{"compound": "Rb2VCl4F", "space_group": "#123", "method": "HSE06", "calculated minimum direct band gap [eV]": 3.23}
{"compound": "NaBS2", "space_group": "R-3c", "method": "r²SCAN + spin-orbit coupling", "valence-band spin splitting [meV]": 0.00, "valence-band spin-splitting constant [eV Å]": 0.00, "CB spin splitting [meV]": 0.00, "conduction band spin splitting parameter α_c [eV Å]": 0.00}
{"compound": "La3Ni4Ga7", "space_group": "#12", "method": "r2SCAN", "worst-axis ρ_0λ [×10⁻¹⁶ Ω m²]": 33.7}
{"compound": "Bi3AlMo2O12", "space_group": "C2/c", "method": "r2SCAN", "hole effective mass at 5° from the c axis [m0]": 1.4, "hole mass 5° off the bc-plane normal [m0]": 3.0, "hole effective mass along b [m0]": 7.0}
{"compound": "Ti2Pd3Zn", "space_group": "#99", "method": "r2SCAN", "per-atom electron population of the occupied Ti(3d) states": 2.8, "occupied Ti 3d band centre relative to E_F [eV]": -2.23, "per-atom electron population of the occupied Pd(4d) states": 9.3, "occupied Pd 4d band centre relative to E_F [eV]": -3.65, "per-atom electron population of the occupied Zn(3d) states": 9.9, "occupied Zn 3d band centre relative to E_F [eV]": -7.55}
{"compound": "La2Ir2Sn", "space_group": "#15", "method": "r2SCAN", "N_5d(E_F) of La in states/(eV·La atom)": 0.57, "N_4f(E_F) of La in states/(eV·La atom)": 0.068, "N_5d(E_F) of Ir in states/(eV·Ir atom)": 0.43, "N_5s(E_F) of Sn in states/(eV·Sn atom)": 0.029, "N_5p(E_F) of Sn in states/(eV·Sn atom)": 0.33}
{"compound": "TlAg2CuF8", "space_group": "#82", "method": "r2SCAN", "in-plane electron effective mass m*_ab [m0]": 34}
{"compound": "SrIn7Sn4", "space_group": "#2", "method": "r2SCAN", "d_NN(In–Sn) [Å]": 2.95, "shortest In–In bond length [Å]": 2.96, "d_NN(Sr–Sn) [Å]": 3.46}